the single-layer tool (HSE06, on r2SCAN+rVV10's structure) gives rhombohedral Bi2Te3 in R-3m a band gap Eg of an isolated single layer at the HSE06 level of 1.49 eV. the single-layer tool (HSE06, on r2SCAN+rVV10's structure) gives Bi2OS2 in P4/nmm a band gap Eg of an isolated single layer at the HSE06 level of 1.31 eV. HSE06 gives DyBr2Cl in C2/m (remark: 4f levels left out) a band gap Eg of an isolated single layer at the HSE06 level of 5.41 eV. the single-layer tool (HSE06, on r2SCAN+rVV10's structure) gives SiTeS in P21/c a band gap Eg of an isolated single layer at the HSE06 level of 2.90 eV. the single-layer tool (HSE06, on r2SCAN+D4's structure) predicts that ordered GeTe0.25S0.75 in P-1 has a band gap Eg of an isolated single layer at the HSE06 level of 2.02 eV. HSE06 predicts that As2Te2S in R-3m has a band gap Eg of an isolated single layer at the HSE06 level of 1.40 eV.